DFT results

Calculations on an O atom (neighbours Ga at 1.96 Å (which has 5 O), Zn at 1.97 Å (4 O), In at 2.11 Å (6 O), In at 2.23 Å (6 O)) in amorphous InGaZnO4 (defect-free, quenched sample 2, 1 eV broadening, energy scale calibrated to ZnO's measured peak) with LAK with a full core hole on r2SCAN geometries (remark: not checked against measurements; a learned potential made the glass) yield an O K-edge XANES peak height (absolute cross section, peak 1 of 3) of 1.19 Mb, an O K-edge XANES peak height (absolute cross section, 2nd of 3 peaks) of 0.74 Mb and a σ_abs at the 3rd of 3 O K-edge peaks of 0.67 Mb.

With r2SCAN+rVV10, we obtain for the reaction OH* + EtSH → SEt* + H2O (EtSH = ethanethiol) on methylated a-SiO2 representing SiOCH, with surface densities of 2.8 nm⁻² for Si-CH3 and 1.4 nm⁻² for OH (1.45 nm² cell) (remark: one patch of a glass that a learned potential made; the slab may have a lower form) a net Bader charge of the reacting Si atom at the TS of 3.27 e, a net Bader charge of the reacting O atom at the TS of -1.33 e, a net Bader charge of the reacting S atom at the TS of -0.62 e and a net Bader charge of the reacting H atom at the TS of 0.54 e.